DFT results

AsGa2Sb (P-6m2, No. 187) by AM05 (remark: doubtful: it includes the strain energy of another functional's geometry) -> formation energy from the elements 0.01 eV atom⁻¹
Mg2O5Te (C2/c, No. 15) by HSE06 (remark: doubtful: it includes the strain energy of another functional's geometry) -> formation energy from the elements -2.02 eV atom⁻¹
OPb2Sn6 (P-3m1, No. 164) by PBEsol -> formation energy from the elements -0.16 eV atom⁻¹
Al4BaPbS8 (P422, No. 89), +1.5% biaxial strain in the (100) plane by PBEsol -> E_strained − E_unstrained 2.860 meV atom⁻¹, mean in-plane stress (negative in compression) 1.337 GPa
InN4ScY2 (Pmm2, No. 25) by PET-OMat-S (machine-learned potential) (remark: without LO-TO splitting) -> highest Γ-point phonon frequency 538 cm-1
IrSc2 (I4/mcm, No. 140) by PET-OMAD-S (machine-learned potential) -> mean atomic volume 19.5 Å³/atom
Br6GaW (F-43m, No. 216) by HSE06 -> electronic DOS in a window of about ±0.2 eV centered on the Fermi energy 0.900 states/eV per atom
NaRuS2 (P-3m1, No. 164) by HSE06 -> incompressibility 74 GPa